First-principles data

When a (100)-oriented surface of E-phase TiNiSi (slab thickness = 6.2 Å) is calculated with PBEsol, the work function is 4.4 eV. We ran LDA on a (100) slab of manganese phosphide (~8 Å thick, outermost P replaced by As) and found that its work function is 4.7 eV. When the (100) surface of ε-Ag3Sn (space group Pmmn) (7.3 Å film) is calculated with PBE, the work function is 4.4 eV. When a (001)-oriented surface of fcc iridium (slab thickness = 15.3 Å) is calculated with PBEsol, the work function is 5.7 eV. Measurements on it find a work function of 5.67 eV (fcc, single crystal, (001) face). When a (110)-oriented surface of MgAg2 (space group C2/m) (slab thickness = 8.9 Å) is calculated with PBE, the work function is 3.8 eV. We ran PBE on the (010) surface of HfTi3N2 (space group Amm2) (10.4 Å film) and found that its work function is 3.3 eV. When a (11-20)-oriented surface of NiCu (space group P-6m2) (slab thickness = 4.9 Å) is calculated with LDA, the work function is 4.9 eV. When a (100)-oriented surface of ordered Sn0.5Ge0.5 (space group Fmmm) (slab thickness = 5.5 Å) is calculated with MS2, the work function is 4.1 eV.